With HISS, we obtain for a Si vacancy near the interface of SiO2 on Si0.75Ge0.25(001) strained to Si (0.9 Å into the Si0.75Ge0.25 from interface 1, at a site bonded to 2 O + 2 Si) (remark: one site in one model; one charge is only metastable; the defect moves or rebonds away from this site; includes a wider rearrangement of the stack; its rebonding leaves an atom further out short of a bond; the same calculation in HSE06 missed its lab check) a -1/-2 CTL relative to the Si$_{0.75}$Ge$_{0.25}$ VBM of 1.26 eV. With DFT (r2SCAN), we obtain for S on Si's site with added H near the interface of pseudomorphic Si0.75Ge0.25 on Si(001) (3.4 Å into the Si from interface 1) (remark: one site in one model; the same calculation in HSE06 missed its lab check) a +1/0 CTL relative to the Si$_{0.75}$Ge$_{0.25}$ VBM of 0.46 eV.